Simulation summary

[r²SCAN+rVV10] ordered Rb₀.₅K₀.₅FeSe₂ (C2, No. 5): 300 K effective density of valence-band states N_V = 4.8e+19 cm^-3, separation of the two highest valence bands in the VBM spin channel = 0.26 eV, energy distance to the opposite-spin VBM = 0.02 eV
[r²SCAN+rVV10] Na₃Ca₂NbSe₆ (C2/m, No. 12): electric field gradient V_zz at Ca = 0.171 ×10²¹ V/m², EFG asymmetry (Ca) = 0.00, abs(C_Q) for Ca = 0.169 MHz, highest Ca NQR frequency = 0.036 MHz, electric field gradient V_zz at Nb = -2.01 ×10²¹ V/m², EFG asymmetry (Nb) = 0.47